Simulation summary

α-Al2O3 [R-3c], F on O's site next to interstitial H, net spin 1 μB at charge +1 and 0 μB at charge 0 / HSE06 (remark: one charge is never the lowest (negative U)) / (+1/0) level relative to the valence band maximum: 3.95 eV / (+1/0) level's depth below the conduction band minimum: 4.16 eV
gas-phase oxidative-addition pathway from RhCl(PF3) + CH3OH to RhH(CH3O)Cl(PF3) / PW6B95-D3(BJ)//ωB97X-D3(BJ) (remark: the same calculation in ωB97M-V missed its lab check on transition metals' reaction enthalpies) / reaction enthalpy ΔH_r (298 K): -33.1 kJ/mol
monoclinic hafnium(IV) oxide, Si_Hf–H_i pair, net spin moment: 0 μB for charge +1, 1 μB for charge 0 / HSE06 + one-dimensional multiphonon theory (remark: one charge is never the lowest (negative U); one vibration describes it poorly; the host also self-traps holes; such values missed their lab check badly, and real capture can be far faster) / direct MPE hole capture cross section at 300 K (initial charge 0): 9.8e-23 cm² / direct MPE hole capture cross section at 150 K (initial charge 0): 1.7e-23 cm² / direct MPE hole capture cross section at 450 K (initial charge 0): 6.9e-22 cm² / hole trapping coefficient at 300 K via direct multiphonon emission, trap charge state 0 prior to capture: 6.4e-16 cm³/s / E_a of the hole-capture cross-section σ_p(T) around 300 K (initial charge state q = 0): 0.10 eV
bixbyite diindium trioxide, Si_In–Zn_In pair, charge 0, C1 symmetry, atom: the defect's Si, with 4 O as neighbours / r2SCAN (remark: the structure may be metastable in r2SCAN) / ω_E (stiffest axis, all other atoms clamped): 615 cm-1 / Einstein wavenumber along the intermediate principal axis (all other atoms fixed): 547 cm-1 / single-atom vibrational frequency in the softest direction with all other atoms frozen: 524 cm-1